| Crystal | Symmetry | System | Theory | Remark | Result |
|---|---|---|---|---|---|
| SiOCH, modeled as methylated amorphous SiO2 with 2.8 Si-CH3 and 1.4 OH per nm² | - | reaction [C4H10O3P]* + Ru(tmm)(CO)3 → [C4H10O3P]Ru(tmm)(CO)2* + CO (Ru(tmm)(CO)3 = tricarbonyl(trimethylenemethane)ruthenium) at a full inhibitor layer of butylphosphonic acid (bound by BuPO3H2 + OH* → PC4H10O3* + H2O; 0.7 per nm²), 1.45 nm² cell, gas at 10 Pa | transition-state theory on rev-vdW-DF2//r2SCAN+rVV10 | not checked against measurements; an unconfirmed saddle; one patch of a glass that a learned potential made; the slab may have a lower form; with estimated vibrations | log10 k_fwd (k_fwd in s⁻¹, adsorbed reactant) at 250 °C -4.3 |
| beta-trisilicon tetranitride | - | V_N center, on the N site with 3 Si neighbours at a mean 1.74 Å, net spin 0 μB at charge -1 and 1 μB at charge -2, in a metastable form at charge -2 | HISS | - | ΔQ (-1/-2) 1.32 amu^½ Å; maximum atomic displacement between charge states -1 and -2 0.18 Å |
| clean Si(001)-(2×1) surface with a nearby Sn atom in the nearest equivalent top site without a bond to the reaction site | - | reaction AsH3(g) → AsH2* + H* (dissociative adsorption) at the two atoms of one dimer (bare Si and bare Si), 2.36 nm² cell | r2SCAN+rVV10 | this method missed its lab check on barriers | TS energy vs. separated reactants -0.38 eV; reverse barrier height Eb,rev 2.09 eV |
| the gas-phase ion-pair formation e⁻ + NiCl2(py) → NiCl(py)⁺ + Cl⁻ + e⁻ | - | py: pyridine | r2SCAN-D4//ωB97X-D3(BJ) | not checked against measurements | thermodynamic threshold energy at 0 K 7.18 eV |
| cod adsorbed on Al-terminated θ-CuAl2(001) | - | cod: 1,5-cyclooctadiene | rev-vdW-DF2 | this method missed its lab check | E_ads (negative if bound) -1.29 eV; reaction energy of formation from gaseous CH4 and gaseous H2 6.90 eV |
| a-HfO2 with a surface OH coverage of 6.7 per nm² | - | reaction Hf(NMe2)4 → HfC8H24N4(H)* (in which the surface's O-H bond parts, with what it took from the surface in brackets; Hf(NMe2)4 = tetrakis(dimethylamido)hafnium) at a full inhibitor layer of bis(dimethylamino)dimethylsilane (bound by SiMe2(NMe2)2 + H* → SiC4H12N* + C2H7N; 1.7 per nm²), 1.19 nm² cell, gas at 10 Pa | transition-state theory on optB88-vdW//r2SCAN+rVV10 | not checked against measurements; a product has no bond to the surface, and might desorb; one patch of a glass that a learned potential made; the product can fall back, so it assumes a further step that takes 1 s; with estimated vibrations | log10 of the net rate per site in s⁻¹ at 150 °C, ignoring competing reactions -15.9; log10 of the net rate per site in s⁻¹ at 250 °C, ignoring competing reactions -16.8; log10 of the net rate per site in s⁻¹ at 350 °C, ignoring competing reactions -17.5 |
| cubic germanium | Fd-3m | intrinsic SF on (111) | LDA on r2SCAN geometries | - | fault energy per unit area 72.4 mJ/m² |
| cyclo[CCHCHCHCH] adsorbed on Si-terminated CoSi2(111) precovered with 16.1 Si per nm² | - | 1.12 nm² cell | rev-vdW-DF2 | - | Bader charge on the adsorbate (net) -1.20 e; adsorption-induced work function shift Δφ -0.55 eV; wavenumber of the stiffest harmonic adsorbate mode 3129 cm-1 |